monoclinic Co₃PdNi₈ [C2/m] by PBEsol+DMFT -> largest lasting moment of a d shell in the paramagnet 1.406 μB, largest instantaneous moment of a d shell 1.804 μB, mass enhancement of the quasiparticles 2.862
tetragonal TaFeRh₂ [P4/mmm] by PBEsol+DMFT -> largest lasting moment of a d shell in the paramagnet 1.406 μB, largest instantaneous moment of a d shell 2.162 μB, mass enhancement of the quasiparticles 2.698
tetragonal BaRhCoAs₂ [I4̄m2] by PBEsol+DMFT -> largest lasting moment of a d shell in the paramagnet 0.358 μB, largest instantaneous moment of a d shell 1.481 μB, mass enhancement of the quasiparticles 1.320
trigonal HfVTi₂S₈ [P3m1], at the lattice parameters of HfZrTi₂S₈ by PBEsol+DMFT -> largest lasting moment of a d shell in the paramagnet 0.974 μB, largest instantaneous moment of a d shell 1.915 μB, mass enhancement of the quasiparticles 1.885